Computed values

Y<sub>4</sub>SnBi<sub>2</sub> in I-42d, lead dopant on a tin site, substituted fraction x = 1/4 by PET-OMAD-S (machine-learned potential) → substitution energy 0.46 eV
Ta<sub>2</sub>Co in I4/mcm, nickel dopant on a tantalum site, substituted fraction x = 1/16 by SOGGA (remark: doubtful: it includes the strain energy of another functional's geometry) → substitution energy 0.68 eV
Pb<sub>7</sub>S<sub>2</sub>Se<sub>5</sub> in C2/m, phosphorus dopant on a sulfur site, substituted fraction x = 1/6 by DFT (r2SCAN) → substitution energy 1.95 eV
WMoRuNi in Pmm2, iron dopant on a molybdenum site, substituted fraction x = 1/8 by MACE-MPA-0 (machine-learned potential) → substitution energy 0.23 eV
Sn2InSbTe5 in P21, Cd substituting for Sb, 1 in 4 by hybrid DFT (HSE06) (remark: doubtful: it includes the strain energy of another functional's geometry) → substitution energy 0.01 eV
Sc3VO7 in C2221, Zr substituting for V, 1 in 4 by DFT (LDA) (remark: doubtful: it includes the strain energy of another functional's geometry) → substitution energy -0.26 eV
CaScCuSe<sub>3</sub> in Cmcm, platinum dopant on a copper site, substituted fraction x = 1/6 by DFT (r2SCAN) → substitution energy 1.13 eV
fluorite-type NpH<sub>2</sub>, lanthanum dopant on a neptunium site, substituted fraction x = 1/8 by DFT (PBEsol) (remark: not the ground state) → substitution energy -1.59 eV
T′-La<sub>2</sub>CuO<sub>4</sub>, rhodium dopant on a copper site, substituted fraction x = 1/5 by MACE-MPA-0 (machine-learned potential) → substitution energy 0.49 eV
Mo3Al8 in C2/m, Cd substituting for Al (site 2 of 4), 1 in 24 by hybrid DFT (HSE06) → substitution energy 1.80 eV
SeS in P2<sub>1</sub>2<sub>1</sub>2<sub>1</sub>, phosphorus dopant on a sulfur site (site 2 of 2), substituted fraction x = 1/16 by r²SCAN+D3(BJ)-ATM (remark: doubtful: it includes the strain energy of another functional's geometry) → substitution energy 0.78 eV
AlB2-type ScB<sub>2</sub> in P6/mmm, tungsten dopant on a scandium site, substituted fraction x = 1/8 by WC (remark: doubtful: it includes the strain energy of another functional's geometry) → substitution energy 0.08 eV